First-principles data

Cd2PbS2Se (P1) by PET-OMAD-S (machine-learned potential) => volume 23.5 Å³ per atom
Ba2STe (R3m) by DFT-r2SCAN => volume 38.2 Å³ per atom
Ba2ZnCuP2 (P-6m2) by HISS => volume 24.0 Å³ per atom
Ca3Ga2O6 (I4/mmm) by r²SCAN+D3(BJ)-ATM => volume 12.1 Å³ per atom
WMoS3Se (P3m1) by r²SCAN+D3(BJ) => volume 18.5 Å³ per atom
MgZnZr2Rh2 (Imma) by r²SCAN+rVV10 => volume 16.9 Å³ per atom
K4H2ClBr (P2/m), at 6 GPa by PET-OMAD-S (machine-learned potential) => volume 21.6 Å³ per atom
Al6PAs5 (C222), +0.75% (001) biaxial strain by DFT-r2SCAN => volume 22.6 Å³ per atom
Hf3S3Se2Te (P3m1) by DFT (LDA) => volume 22.6 Å³ per atom
CuAuAg4 (C2/m) by HISS => volume 16.8 Å³ per atom
NaYIn2Br6 (R3) by DFT-PBEsol => volume 33.5 Å³ per atom
SrMg4AsP7 (P1) by PET-OMAD-S (machine-learned potential) => volume 19.7 Å³ per atom